{"compound": "a Si dangling bond (backed by two C and one N) near the interface of nitrided SiO2 on 4H-SiC(11-20)", "system": "0.6 Å into the 4H-SiC from interface 1, total charge 0, reaction: Si• + HF → Si-F + H", "method": "r2SCAN", "remark": "one path at one site in one model; not checked against measurements", "energy of the initial state relative to the neutral dangling bond alone and HF in the gas [eV]": -0.07, "energy of the transition state relative to the neutral dangling bond alone and HF in the gas [eV]": 0.66, "reaction energy from separated reactants to separated products [eV]": -0.74}
{"compound": "near-interface Ge dangling-bond defect backed by one Ge and two Si at SiO2 on relaxed Si0.5Ge0.5(001)", "system": "0.9 Å into the Si0.5Ge0.5 from interface 1, total charge 0, reaction: Ge• + HF → Ge-F + H", "method": "HSE06", "remark": "one path at one site in one model; the released atom ends up bonded, not free; not checked against measurements", "energy of the initial state relative to the neutral dangling bond alone and HF in the gas [eV]": -0.08, "energy of the transition state relative to the neutral dangling bond alone and HF in the gas [eV]": 1.25, "reaction energy from separated reactants to separated products [eV]": 1.10}
{"compound": "SiO2 on a Si(110) substrate", "system": "Si dangling bond (backed by three Si, a centre of the Pb family) near the interface, 0.9 Å into the Si from interface 1, total charge 0, reaction: Si• + HF → Si-F + H", "method": "HSE06", "remark": "one path at one site in one model; the released atom ends up bonded, not free; not checked against measurements", "energy of the initial state relative to the neutral dangling bond alone and HF in the gas [eV]": 0.12, "energy of the transition state relative to the neutral dangling bond alone and HF in the gas [eV]": 1.19, "energy of the final state relative to the neutral dangling bond alone and HF in the gas [eV]": 0.00, "reaction energy from separated reactants to separated products [eV]": 0.33}
{"compound": "dangling bond on a germanium atom with two Ge and one O nearest neighbors, in the vicinity of the Al2O3/Ge(001) interface", "system": "0.3 Å into the Ge from interface 2, the lower (001) face of Ge against Al2O3, total charge 0, reaction: Ge• + HF → Ge-F + H", "method": "LC-ωPBE", "remark": "one path at one site in one model; the released atom ends up bonded, not free; the start is hardly a minimum; not checked against measurements", "energy of the initial state relative to the neutral dangling bond alone and HF in the gas [eV]": 0.09}
{"compound": "near-interface Si dangling bond backed by three O, SiO2 on Si0.75Ge0.25(110) strained to Si", "system": "4.3 Å into the amorphous SiO2 from interface 2, total charge 0, reaction: Si• + HF → Si-F + H", "method": "r2SCAN", "remark": "one path at one site in one model; not checked against measurements", "energy of the initial state relative to the neutral dangling bond alone and HF in the gas [eV]": -0.10, "energy of the transition state relative to the neutral dangling bond alone and HF in the gas [eV]": 0.62, "energy of the final state relative to the neutral dangling bond alone and HF in the gas [eV]": -1.06, "reaction energy from separated reactants to separated products [eV]": -1.03}
{"compound": "Si dangling bond back-bonded to one Ge, one O and one Si near the interface of HfO2/SiO2 on Si0.75Ge0.25(001) pseudomorphically strained to Si", "system": "0.6 Å into the Si0.75Ge0.25 from interface 1, the upper (001) face of Si0.75Ge0.25 against SiO2, total charge 0, reaction: Si• + HF → Si-F + H", "method": "r2SCAN+rVV10", "remark": "one path at one site in one model; the released atom ends up bonded, not free; the reactants have a lower arrangement; not checked against measurements", "energy of the initial state relative to the neutral dangling bond alone and HF in the gas [eV]": -0.36}
{"compound": "Si4O5N2 on a Si(001) substrate", "system": "Si dangling bond (backed by three Si, a centre of the Pb family) near the interface, 0.9 Å into the Si from interface 1, total charge 0, reaction: Si• + HF → Si-F + H", "method": "RPBE", "remark": "one path at one site in one model; the released atom ends up bonded, not free; not checked against measurements", "energy of the initial state relative to the neutral dangling bond alone and HF in the gas [eV]": 1.06, "energy of the final state relative to the neutral dangling bond alone and HF in the gas [eV]": 0.39, "reaction energy from separated reactants to separated products [eV]": 1.11}
{"compound": "N3≡Ga• dangling bond near the SiO2/GaN polar-face interfaces", "system": "0.7 Å into the GaN from interface 1, the Ga face, (0001), of GaN against SiO2, total charge 0, reaction: among the atoms of Ga• + HF, a step that breaks N-Ga, Ga-F and O-H and forms Ga-H, Ga-F and Ga-O", "method": "RPBE", "remark": "one path at one site in one model; not checked against measurements", "energy of the initial state relative to the neutral dangling bond alone and HF in the gas [eV]": -0.64, "energy of the final state relative to the neutral dangling bond alone and HF in the gas [eV]": 0.78, "reaction energy from separated reactants to separated products [eV]": 1.18}